Computed values

Formula; Symmetry; Functional; Heat of formation [eV atom⁻¹]
Hf3N4H; P4mm; r2SCAN; -1.53
MgGa2HfN4; #166; r2SCAN; -1.02
Ba3N; P63/mcm; r²SCAN+rVV10; -0.48
ScAlO3; #62; r2SCAN; -3.55
Ta2V4O9; #15; r²SCAN+U; -2.65
Ba3Ti3O6(BO3)2; #189; r2SCAN; -3.21
BaTeF6; #4; r²SCAN+rVV10; -3.05
LiLaZn12; Fm-3c; r2SCAN; -0.29
La2O2Te; #164; r2SCAN; -3.19
CaZnPt2O6; #65; r2SCAN; -1.35
YMgNi2; #225; r2SCAN; -0.19
Hf2Nb3Cu2; #139; r2SCAN; -0.08
BaCd2Sb2; #62; r2SCAN; -0.67
LiBeP; #186; HSE06; -0.62
Li6Mg2GeS6; R-3; r2SCAN; -1.34
Mo4Sb6Te17; P312; r²SCAN+rVV10; -0.18
Zr5Ti3Tc; #146; r2SCAN; -0.07
Au2S; #224; r²SCAN+rVV10; -0.03
GeW2O6; P42/mnm; r²SCAN+U; -1.96
MoFe2B2; P4/mbm; r2SCAN; -0.33
ZrWGe; #129; r2SCAN; -0.47
TlPuO4; #14; r2SCAN; -2.04
Hf2Os3IrZn2; Pn-3m; r2SCAN; -0.27
PtSi2; #123; r2SCAN; -0.02